According to r²SCAN ΔSCF on r²SCAN+rVV10 geometries, a C atom (bonded to O and Co, and to 3 Mo of the surface; one of 2 alike) of intact adsorbed CoCp(CO)2 on Mo(110), with half a layer of O in threefold hollows (2×1) (coverage 0.89 per nm²) (remark: its lab check passed, but had no case like this) has an EB(C 1s) (EF = 0, calibrated to one experimental line) of 284.82 eV.

According to HSE06 ΔSCF on r²SCAN+rVV10 geometries, a C atom (in C2H6N; bonded to 3 H and N; one of 2 alike) of the adsorbed product of the step HfCp(NMe2)3 → Hf(C5H5)(NMe2)2* + NMe2* on clean monoclinic HfO2(-111) surface (coverage 0.76 per nm²) (remark: its lab check passed, but had no case like this; the product may have lower forms) has a C 1s binding energy (referenced to the vacuum level of the adsorbate-free surface, calibrated to one measured line) of 289.95 eV.

According to HSE06 ΔSCF on r²SCAN+rVV10 geometries, a C atom (bonded to 3 H and N; 2.0 Å above the adsorbate-free surface's top heavy atom) of intact adsorbed SiMe3(NMe2) on clean (0001) surface of β-Si3N4 (coverage 0.67 per nm²) (remark: its lab check passed, but had no case like this; the surface is metastable, as it has a lower form; at best metastable, as a reacted form is lower) has a C 1s binding energy (referenced to the vacuum level of the adsorbate-free surface, calibrated to one measured line) of 291.43 eV.

According to RPBE ΔSCF on r²SCAN+rVV10 geometries, a C atom (bonded to N and 2 C; 2.1 Å above the adsorbate-free surface's top heavy atom) of intact adsorbed benzotriazole on Ru(0001) with a quarter monolayer of atomic oxygen adsorbed at hcp hollows in a (2×2) arrangement (coverage 0.99 per nm²) (remark: its lab check passed, but had no case like this) has an EB(C 1s) (EF = 0, calibrated to one experimental line) of 285.31 eV.

At the PBEsol ΔSCF on r²SCAN+rVV10 geometries level, a C atom (in a molecule with no bond to the surface; bonded to 3 H and C) of intact adsorbed MeCHO on a-SiO2 with OH coverage of 4.1 nm⁻² (coverage 0.69 per nm²) (remark: its lab check passed, but had no case like this; one small patch, and a learned potential made the glass; the surface is metastable, as it has a lower form; at best metastable, as a reacted form is lower) shows a C 1s binding energy (referenced to the vacuum level of the adsorbate-free surface, calibrated to one measured line) of 291.26 eV.

According to r²SCAN ΔSCF on r²SCAN+rVV10 geometries, a C atom (bonded to 3 H and Si; one of 4 alike) of intact adsorbed SiMe4 on bare RuAl(110) (coverage 1.00 per nm²) (remark: its lab check passed, but had no case like this; the hole is probably overscreened in this small cell; a charge-transfer final state, so the main line may lie higher) has an EB(C 1s) (EF = 0, calibrated to one experimental line) of 284.91 eV.

According to r²SCAN ΔSCF on r²SCAN+rVV10 geometries, a C atom (in C9H15Pt; bonded to H, 2 C and Pt, and to Ir of the surface; one of 2 alike) of the adsorbed product of the step Pt(MeCp)Me3 → C9H15Pt* + H* (Pt(MeCp)Me3 dissociates at a C-H bond of the ring's methyl) on bare Ir(111) slab (coverage 0.98 per nm²) (remark: its lab check passed, but had no case like this; the product may have lower forms) has an EB(C 1s) (EF = 0, calibrated to one experimental line) of 284.65 eV.

According to HSE06 ΔSCF on r²SCAN+rVV10 geometries, a C atom (bonded to 3 H and N; C-N 1.47 Å) of intact adsorbed (3-dimethylaminopropyl)dimethylindium on bare a-InGaZnO4 (coverage 0.86 per nm²) (remark: its lab check passed, but had no case like this; one small patch, and a learned potential made the glass; partly dissociated, with a bond stretched by over 18%; at best metastable, as a reacted form is lower) has a C 1s binding energy (referenced to the vacuum level of the adsorbate-free surface, calibrated to one measured line) of 292.97 eV.

According to r²SCAN ΔSCF on r²SCAN+rVV10 geometries, a C atom (in C3H7O; bonded to 3 H and C; C-C 1.54 Å) of reacted iPrOH (split into C3H7O (on Al) and H (on N)) on bare AlN(10-10) (coverage 1.08 per nm²) (remark: its lab check passed, but had no case like this; other products may be lower) has a C 1s binding energy (referenced to the vacuum level of the adsorbate-free surface, calibrated to one measured line) of 289.62 eV.

At the PBEsol ΔSCF on r²SCAN+rVV10 geometries level, a C atom (bonded to 2 H and 2 C; one of 2 alike) of intact adsorbed Ru(EtCp)2 on bare alpha-Al2O3 (0001) (coverage 0.73 per nm²) (remark: its lab check passed, but had no case like this) shows a C 1s binding energy (referenced to the vacuum level of the adsorbate-free surface, calibrated to one measured line) of 290.41 eV.

According to r²SCAN ΔSCF on r²SCAN+rVV10 geometries, a C atom (in C2H6N; bonded to 3 H and N; one of 2 alike) of reacted Sn(NMe2)4 (split into C6H18N3Sn (on Si) and C2H6N (on Si)) on Si(100)-(2×1):H with H–Si–Si–H dimers (coverage 0.85 per nm²) (remark: its lab check passed, but had no case like this; other products may be lower) has a C 1s binding energy (referenced to the vacuum level of the adsorbate-free surface, calibrated to one measured line) of 289.80 eV.

At the PBEsol ΔSCF on r²SCAN+rVV10 geometries level, a C atom (bonded to 2 H, C and Ru, and to 2 W of the surface) of intact adsorbed (2,4-dimethylpentadienyl)(ethylcyclopentadienyl)ruthenium on bare W(110) slab (coverage 0.88 per nm²) (remark: its lab check passed, but had no case like this; partly dissociated, with a bond stretched by over 18%) shows an EB(C 1s) (EF = 0, calibrated to one experimental line) of 284.74 eV.

According to RPBE ΔSCF on r²SCAN+rVV10 geometries, a C atom (in CH3; bonded to 3 H, and to Si of the surface) of reacted InMe3 (split into C2H6In (on Si and Ti) and CH3 (on Si)) on pristine C54 TiSi2(001) (coverage 0.64 per nm²) (remark: its lab check passed, but had no case like this; the thin slab distorts; the surface is metastable, as it has a lower form; other products may be lower) has an EB(C 1s) (EF = 0, calibrated to one experimental line) of 284.16 eV.